Compound & Case & Method & Remark & Segregation energy from the fifth atomic layer to the top atomic layer (negative if favourable) [eV] & Segregation energy from the fifth atomic layer to the second atomic layer (negative if favourable) [eV] & Segregation energy from the fifth atomic layer to the third atomic layer (negative if favourable) [eV] & Segregation energy from the fifth atomic layer to the fourth atomic layer (negative if favourable) [eV] & Segregation energy from the fifth atomic layer to the top atomic layer, with that site's H gone to the gas as ½ H2 (negative if favourable) [eV] \\
\hline
H-covered diamond(110) & neutral P atom on C's site, 1.07 nm² cell & HSE06-D3(BJ)//r2SCAN+rVV10 & r2SCAN+rVV10 missed its lab check; a carrier lies partly on the slab's underside; its electronic state is in doubt & -1.72 & -0.47 & -0.13 & -0.03 & -3.18 \\